Calculated properties

MnVO4 [Cmmm] was studied in PET-OMat-S (machine-learned potential), where its B0 equals 203 GPa. Within BLYP, Hf2AlTiC4 [Pmmm] is found to have an average DOS within approximately ±0.2 eV of the Fermi level of 0.328 states/eV per atom.